DFT results

| Crystal | Symmetry | Case | Method | Remark | Result | experimental value |
|---|---|---|---|---|---|---|
| zirconium titanium tin selenide ZrTiSnSe6 | - | two-dimensional structure, both in-plane lattice constants changed by +1.2% | PBEsol | - | strain energy 2.704 meV atom⁻¹; average in-plane stress (tensile positive) 0.885 N/m | - |
| cubic MnTi2O4 | - | - | PET-OMat-S (machine-learned potential) | - | volume per atom 11.6 Å^3/atom | - |
| alpha-berlinite (AlPO4) | - | - | PBE | - | CBM effective mass 0.52 m0 | - |
| Ti4Al2CN | P-3m1 | -1.2% biaxial strain parallel to (10-10) | PBEsol | - | c-axis lattice parameter 13.39 Å; volumetric mass density 4.329 g/cm^3; mean nearest-neighbor separation 2.247 Å; minimum first-shell coordination distance d_min of C 2.070 Å; distance from C to its farthest first-shell neighbor 2.085 Å; lattice strain Δd/d0 of the (10-10) planes 0.601 % | unstrained Ti2AlC0.5N0.5 (alloy, hexagonal, P63/mmc): density 4.2 g/cm³ (polycrystal, experimental density) |
| Ge3C | P-4m2 | - | PET-OMAD-S (machine-learned potential) | without LO-TO splitting | top zone-centre optical mode 562 cm-1 | - |
| HfRu5N6 | P-6m2 | - | WC | doubtful: it includes the strain energy of another functional's geometry | E_f 0.36 eV per atom | - |
| Y2TaNbO8 | P2 | at 12 GPa | r2SCAN | doubtful: the k-points may have missed a band edge, or a crossing of bands | CBM effective mass 3.76 m0 | - |
| aluminum tantalum niobium oxide Al2TaNbO8 | Cm | - | PET-MAD-S 1.6 (machine-learned potential) | - | volume per atom 11.8 Å^3/atom | - |
| Fe2Co4InAl | R-3m | - | SCAN | doubtful: it includes the strain energy of another functional's geometry | E_f -0.23 eV per atom | - |
| gamma-CuBr | - | +2% axial strain in the [111] direction | GFN1-xTB (tight binding) | - | lowest optical-branch frequency at the BZ center (negative for an imaginary mode) 165.7 cm-1 | - |
| manganese nickel mercury silicide Mn2Ni4HgSi | R-3m | - | optB88-vdW | - | mean density of states in a window of roughly ±0.2 eV centred on EF 0.626 states/eV per atom; spin polarisation of the electronic states near the Fermi level -15.59 %; maximum spin magnetic moment on a single atom 3.274 Bohr magnetons | - |
| Ni-Cu-Al compound NiCuAl | Cm | +2.4% axial strain in the [001] direction | r2SCAN | - | mean density of states in a window of roughly ±0.2 eV centred on EF 0.486 states/eV per atom | - |
| Ti-Ru-Al compound TiRu3Al6 | Amm2 | +2% biaxial strain parallel to (010) | PBEsol | - | volume per atom 14.4 Å^3/atom | - |
| ferroelectric LiNbO3 | R3c | - | mBJ | doubtful | CBM effective mass 1.13 m0 | - |
| Hf2CN | C2/m | C2/m-ordered | SevenNet-l3i5 (machine-learned potential) | - | volume per atom 12.2 Å^3/atom | - |
| SrCu2O3 | Cmmm | -1% biaxial strain in the (001) plane | RPBE | - | volume per atom 14.2 Å^3/atom | - |
| HfRhGe | P-62m | +1.5% biaxial strain in the (10-10) plane | PET-OMat-S (machine-learned potential) | - | strain energy 5.785 meV atom⁻¹; average in-plane stress (σxx + σyy)/2 (tensile > 0) 3.634 GPa | - |
| Li-Co-Sn compound LiCo2Sn | Fm-3m | keeping the LiPd2Sn lattice | PBEsol | - | mean Fermi velocity ⟨vF⟩ 2.286 10⁵ m/s; maximum spin magnetic moment on a single atom 0.000 Bohr magnetons | - |
| magnesium cadmium antimonide Mg14CdSb | P-6m2 | - | r2SCAN+D4 | - | mean density of states in a window of roughly ±0.4 eV centred on EF 0.370 states/eV per atom | - |
| chromium ruthenium niobium nitride CrRu4NbN6 | P-3m1 | - | optB86b-vdW | - | mean density of states in a window of roughly ±0.4 eV centred on EF 0.629 states/eV per atom; spin polarisation of the electronic states near the Fermi level 23.23 %; maximum spin magnetic moment on a single atom 1.910 Bohr magnetons | - |
| In7GaTeSe7 | P3m1 | [11-20], [1-100] shear strain component = +1.5% | rev-vdW-DF2 | - | mean nearest-neighbor separation 2.664 Å; minimum first-shell coordination distance d_min of In 2.631 Å; distance from In to its farthest first-shell neighbor 2.811 Å | - |
| Cu2C | Pnnm | - | r2SCAN | doubtful: it includes the strain energy of another functional's geometry | E_f 0.84 eV per atom | - |
| SrScB4C4 | P4/m | -1% uniaxial strain along [110] | PBE | - | mean density of states in a window of roughly ±0.2 eV centred on EF 0.114 states/eV per atom | - |
| yttrium ruthenium tin silicide YRu3SnSi | P-6m2 | - | PBE | - | volume per atom 18.1 Å^3/atom | - |